Simulation summary

CoNi3B2 (space group Fmm2) was studied in PET-OMat-S (machine-learned potential), where its modulus of rigidity (Hill average) equals 101.1 GPa, its VRH Young's modulus equals 268.1 GPa, its Poisson's ratio (Voigt–Reuss–Hill average) equals 0.326, its speed of sound (longitudinal, polycrystalline) equals 6.919 km/s, its transverse elastic wave velocity in the polycrystal equals 3.517 km/s and its θ_D^el equals 570.8 K. Within DFT (PBEsol), AlGa2P3 (space group P3m1) is found to have a modulus of rigidity (Hill average) of 50.36 GPa, a VRH Young's modulus of 126.2 GPa, a C11 of 161.6 GPa, a C12 of 51.94 GPa and a C13 of 42.27 GPa. Within optB86b-vdW, zincblende ScN is found to have a modulus of rigidity (Hill average) of 43.40 GPa, a VRH Young's modulus of 118.5 GPa, a C11 of 175.0 GPa, a C12 of 131.8 GPa and a C44 of 68.95 GPa. Lu2AsPO8 (space group I-4m2) was studied in DFT (PBEsol), where its modulus of rigidity (Hill average) equals 70.57 GPa, its VRH Young's modulus equals 184.1 GPa, its C11 equals 282.5 GPa, its C12 equals 46.07 GPa and its C13 equals 103.8 GPa. Within PET-OMAD-S (machine-learned potential), SnGeSiN4 (space group Pm) is found to have a modulus of rigidity (Hill average) of 54.70 GPa, a VRH Young's modulus of 147.3 GPa, a Poisson's ratio (Voigt–Reuss–Hill average) of 0.347, a Vickers hardness H_V from an empirical formula of 8.260 GPa, a speed of sound (longitudinal, polycrystalline) of 6.813 km/s and a transverse elastic wave velocity in the polycrystal of 3.300 km/s. In the lab, unstrained CaB6 (CaB6 type, Pm-3m) shows a Young's modulus of 452 GPa. Within PET-OMAD-S (machine-learned potential), CaB6 (space group Pm-3m) (fixed LaB6 cell) is found to have a modulus of rigidity (Hill average) of 65.04 GPa, a VRH Young's modulus of 166.0 GPa, a C11 of 358.2 GPa, a C12 of 6.01 GPa, a C44 of 28.33 GPa and a Poisson's ratio (Voigt–Reuss–Hill average) of 0.276. Ba8As4OH2 (space group I4/mmm) was studied in MACE-MPA-0 (machine-learned potential), where its modulus of rigidity (Hill average) equals 16.47 GPa, its VRH Young's modulus equals 42.59 GPa, its C11 equals 57.74 GPa, its C12 equals 28.14 GPa, its C13 equals 16.26 GPa and its C33 equals 72.58 GPa. MgCdZn2O4 (space group Amm2) was studied in MACE-MPA-0+D3(BJ) (machine-learned potential), where its modulus of rigidity (Hill average) equals 23.69 GPa, its VRH Young's modulus equals 65.96 GPa, its Poisson's ratio (Voigt–Reuss–Hill average) equals 0.392, its speed of sound (longitudinal, polycrystalline) equals 5.156 km/s, its transverse elastic wave velocity in the polycrystal equals 2.173 km/s and its θ_D^el equals 305.6 K. K4PBr (space group R-3m) was studied in PET-OMAD-S (machine-learned potential), where its modulus of rigidity (Hill average) equals 6.83 GPa, its VRH Young's modulus equals 16.82 GPa, its C11 equals 22.54 GPa, its C12 equals 7.78 GPa, its C13 equals 5.47 GPa and its C33 equals 14.50 GPa. Within DFT (r2SCAN), Ga8P3NAs4 (space group R3m) (remark: doubtful) is found to have a modulus of rigidity (Hill average) of 50.99 GPa, a VRH Young's modulus of 127.1 GPa, a C11 of 156.8 GPa, a C12 of 53.33 GPa, a C13 of 38.20 GPa and a C33 of 178.2 GPa. Cu2CrSnS4 (space group I-42m) was studied in MACE-MPA-0 (machine-learned potential) (remark: doubtful: it relaxed to a cell whose proportions differ from the given one's by over 8%), where its modulus of rigidity (Hill average) equals 11.41 GPa, its VRH Young's modulus equals 32.22 GPa, its C11 equals 71.78 GPa, its C12 equals 57.16 GPa, its C13 equals 55.13 GPa and its C33 equals 69.59 GPa. Li7SbO6 (space group R3) was studied in PET-OMAD-S (machine-learned potential), where its modulus of rigidity (Hill average) equals 60.26 GPa, its VRH Young's modulus equals 148.3 GPa, its C11 equals 166.1 GPa, its C12 equals 50.55 GPa, its C13 equals 56.61 GPa and its C33 equals 165.1 GPa. MnCoPd3Fe3 (space group Pmm2) was studied in SevenNet-l3i5 (machine-learned potential), where its modulus of rigidity (Hill average) equals 55.02 GPa, its VRH Young's modulus equals 148.6 GPa, its Poisson's ratio (Voigt–Reuss–Hill average) equals 0.351, its speed of sound (longitudinal, polycrystalline) equals 5.095 km/s, its transverse elastic wave velocity in the polycrystal equals 2.444 km/s and its θ_D^el equals 343.3 K. Within MACE-MPA-0 (machine-learned potential), InCu3O2 (space group Cmme) is found to have a modulus of rigidity (Hill average) of 7.37 GPa, a VRH Young's modulus of 21.33 GPa, a Poisson's ratio (Voigt–Reuss–Hill average) of 0.448, a speed of sound (longitudinal, polycrystalline) of 3.637 km/s, a transverse elastic wave velocity in the polycrystal of 1.115 km/s and a θ_D^el of 150.8 K. Within PET-OMat-S (machine-learned potential), Sn3Ge4Se7 (space group C2/m) is found to have a modulus of rigidity (Hill average) of 28.79 GPa, a VRH Young's modulus of 70.73 GPa, a Poisson's ratio (Voigt–Reuss–Hill average) of 0.228, a speed of sound (longitudinal, polycrystalline) of 3.787 km/s, a transverse elastic wave velocity in the polycrystal of 2.247 km/s and a θ_D^el of 253.6 K. HgZn3S2Te2 (space group P3m1) was studied in PET-MAD-S 1.6 (machine-learned potential), where its modulus of rigidity (Hill average) equals 23.19 GPa, its VRH Young's modulus equals 60.87 GPa, its C11 equals 84.81 GPa, its C12 equals 40.14 GPa, its C13 equals 32.67 GPa and its C33 equals 107.8 GPa.